Formula & Symmetry & Case & Theory & Remark & Result \\
\hline
MnPdP & P-62m & spins 120° order & HSE06 & - & density of states within about 0.2 eV of the Fermi energy 0.305 states/eV per atom; maximum local spin moment 3.908 μ_B \\
Al$_{4}$N$_{2}$PAs & Cm & at the lattice parameters of Ga$_{4}$N$_{2}$PAs & r2SCAN & - & density of states within about 0.2 eV of the Fermi energy 0.063 states/eV per atom \\
Cr$_{2}$Fe$_{3}$Ni$_{4}$ & C2/m & - & PBEsol & doubtful & density of states within about 0.2 eV of the Fermi energy 1.028 states/eV per atom; spin polarisation near the Fermi level -29.41 %; maximum local spin moment 2.184 μ_B \\
RuZrNbN$_{2}$ & R3m & - & SG4 & - & density of states within about 0.2 eV of the Fermi energy 0.550 states/eV per atom \\
Pd$_{2}$GeSi & Pmc2$_{1}$ & at the lattice parameters of Ni$_{2}$GeSi & WC & - & density of states within about 0.2 eV of the Fermi energy 0.224 states/eV per atom \\
Y3C2 & R-3m & +0.8% biaxial strain in the (11-20) plane & PBEsol & - & density of states within about 0.2 eV of the Fermi energy 0.371 states/eV per atom; strain energy per atom 0.980 meV/atom; average in-plane stress (tensile positive) 0.971 GPa \\
Ba$_{2}$Au$_{6}$SiGe & P4mm & P = 8 GPa & r2SCAN & doubtful: the k-mesh, or the interpolation on it, may be too coarse & density of states within about 0.2 eV of the Fermi energy 0.402 states/eV per atom \\
Fe5Pd & P-3m1 & - & r2SCAN+SOC & - & density of states within about 0.2 eV of the Fermi energy 0.688 states/eV per atom; maximum local spin moment 2.974 μ_B; largest orbital moment magnitude on any atom 0.056 μ_B \\